Calculated properties

Formula, Symmetry, Theory, Remark, Relative energy vs. the Pmm2 polymorph [meV/atom]
Pb2ZrTiO6, R3m, rSCAN, doubtful: it includes the strain energy of another functional's geometry, -0.93
TiHf, P4/mmm, DFT-PBE, doubtful: it includes the strain energy of another functional's geometry, 82.19
B2 CoAl, -, DFT (LDA), doubtful: it includes the strain energy of another functional's geometry, -359.1
Pb2ZrHfO6, P4mm, DFT-PBE, doubtful: it includes the strain energy of another functional's geometry, 0.32
Sr₂ZrTiO₆, #99, PBE+U, doubtful: it includes the strain energy of another functional's geometry, 0.20
3C-SiC, #216, MS2, doubtful: it includes the strain energy of another functional's geometry, -1137